DFT results

Crystal	Symmetry	Case	Theory	Remark	Result	experimental value
Sc6AlGaO	F-43m, #216	-	WC	-	DOS near E_F (about ±0.4 eV) 0.966 states/eV per atom; ΔH_mix relative to Sc6Ga2O (Fm-3m) and Sc6Al2O (Fm-3m) 1.087 meV per atom	-
SrScHfPt2	I-4m2, #119	-	DFT-PBEsol	-	incompressibility 100 GPa	-
Ag4Cu	-	(0001) film, about 11 Å thick ({111} on the underlying cubic axes), with Li for the outermost Ag	DFT-PBEsol	-	average nearest-neighbour interatomic distance 2.683 Å; thickness between the outermost atoms 8.526 Å; nearest-neighbour separation between a substitutional atom and the host film 2.684 Å	-
CaMg4Au2	P42/mnm	(001) surface, 8.9 Å film	DFT-HSE06	doubtful: it includes the strain energy of another functional's geometry	E_surf 0.86 J/m2	-
RuNi2Cu2	R-3m	(11-20) surface, 8.9 Å film	optB86b-vdW	-	DOS near E_F (about ±0.2 eV) 1.152 states/eV per atom	-
L21 TiCu2Al	-	Ge on the Al site (Ge_{Al}), 1-in-8 replacement	PET-OMAD-S (machine-learned potential)	-	substitution energy E_sub 0.68 eV	-
PtCu(001)	I41/amd, #141	9.5 Å thin film	DFT-r2SCAN	-	average nearest-neighbour interatomic distance 2.653 Å; vertical distance between the film's topmost and bottommost nuclei 7.558 Å; minimum interatomic distance 2.647 Å	-
L12 TiRh3	-	Cu on the Rh site (Cu_{Rh}), doped with 16.7% copper	SG4	-	DOS near E_F (about ±0.4 eV) 0.838 states/eV per atom	-
La3Pt2CuIn3(10-10)	P-62m, #189	20.0 Å thin film	DFT-HSE06	-	WF 2.75 eV	-
AuIn8	I4/mmm	-	DFT-r2SCAN	without LO-TO splitting	ω_max(Γ) 114 cm⁻¹	-
tin(II) sulfide(100)	I4/m, #87	11.1 Å thin film	MS-PBEl	-	computed minimum direct energy gap 1.799 eV	bulk SnS (orthorhombic, Pnma): smallest direct gap 1.3 eV (bulk)
Cr4NiGaS8	I-4m2, #119	-	SCAN+rVV10	-	DOS near E_F (about ±0.4 eV) 0.296 states/eV per atom; near-E_F spin polarization -45.45 %; maximum spin magnetic moment on a single atom 2.906 μ_B	-
TaMoS2Se2	Pmc21, #26	-	HSE06+D3(BJ)	-	DOS near E_F (about ±0.4 eV) 0.325 states/eV per atom	-
Hf3Fe2In(101)	P4/mmm, #123	11.7 Å thin film	DFT-HSE06	-	computed band-gap energy 0.00 eV	-
vanadium metal	-	film, in (0001) orientation,, about 11 Å thick, with titanium in place of the outermost vanadium	DFT-HSE06	-	computed band-gap energy 0.00 eV	-
Ga5As3Te3	Pmm2, #25	Ge on the Ga site (Ge_{Ga}) (next to 3 As and 1 Te), 1-in-15 replacement	DFT-r2SCAN	-	DOS near E_F (about ±0.4 eV) 0.122 states/eV per atom	-